Computed values

## HfZrO4 (space group No. 7), Sr(Hf)-Y(Hf) associate, polar orthorhombic phase, Hf and Zr in alternate (001) planes, charge -1, atom: Sr with 8 O at 2.33 to 3.00 Å, part of the defect
HSE06 ΔSCF on r2SCAN geometries results
remark: such values missed their lab check, which had only other elements
Sr 3d XPS chemical shift vs. Sr on the Hf site (q = -2): 1.13 eV

## rhombohedral LaAlO3, Sr(La)-V(O) associate, charge +1, atom: Sr with 11 O at 2.58 to 2.79 Å and 3 Al at 3.20 to 3.26 Å, part of the defect
PBEsol ΔSCF on r2SCAN geometries results
remark: such values missed their lab check, which had only other elements
Sr 3d XPS chemical shift vs. Sr on the La site (q = -1): 0.37 eV

## monoclinic HfO2 (space group P21/c), Sr on Hf's site next to interstitial Cu, charge -1, atom: Sr with 7 O at 2.27 to 2.47 Å, part of the defect
HSE06 ΔSCF on r2SCAN geometries results
remark: such values missed their lab check, which had only other elements
Sr 3d XPS chemical shift vs. Sr on the Hf site (q = -2): 0.38 eV

## tetragonal SrTiO3, point defect Ag(Ti), charge -3, atom: Sr with 12 O at 2.55 to 3.04 Å, 3.3 Å from the defect
HSE06 ΔSCF on r2SCAN geometries results
remark: such values missed their lab check, which had only other elements
ΔBE(Sr 3d) vs. defect-free bulk: 0.11 eV